| compound | case | theory | result |
|---|---|---|---|
| 4H-CSi | complex formed by the C vacancy and P incorporated on the C sublattice, 4H polytype, charge +2, spin 1/2, on the quasi-cubic site of C and the quasi-cubic site of C, about C1 symmetry, nucleus: Si with 3 C at 1.87 to 1.91 Å and 1 Si at 2.63 Å, 3.31 Å from the atom with the most spin | DD-PBE0 on HSE06 geometries | net spin on the atom (in its Voronoi cell) 0.078 electrons |
| Si | complex formed by an interstitial H atom and a substitutional Pt impurity, charge 0, spin 1/2, about Cs symmetry, nucleus: Si with 3 Si at 2.35 to 2.37 Å and 1 Pt at 2.38 Å, 2.38 Å from the atom with the most spin | hybrid DFT (HSE06) | net spin on the atom (in its Voronoi cell) 0.015 electrons; net s spin on the atom (in its PAW sphere) -0.002 electrons; net p spin on the atom (in its PAW sphere) -0.004 electrons; net d spin on the atom (in its PAW sphere) 0.005 electrons |